Simulation summary

MgTiN2 (space group R-3m); GGA-PBE; ΔE_f -1.3 eV atom⁻¹
Sc2ReIr (space group Fm-3m); r2SCAN meta-GGA; ΔE_f -0.4 eV atom⁻¹
GdCuAs2 (space group P4/nmm); r2SCAN meta-GGA; ΔE_f -0.9 eV atom⁻¹
Sr3Fe2O5Br2 (space group I4/mmm); r2SCAN+U+rVV10; ΔE_f -2.5 eV atom⁻¹
BaFeGe2O6 (space group C2/c); r2SCAN+U; ΔE_f -2.2 eV atom⁻¹
Cr2V3Se6 (space group R3); r2SCAN meta-GGA; ΔE_f -0.9 eV atom⁻¹
magnesium polonide (MgPo) (space group Fm-3m); HSEsol; ΔE_f -0.7 eV atom⁻¹
NbNiB (space group P-62m); r2SCAN meta-GGA; ΔE_f -0.5 eV atom⁻¹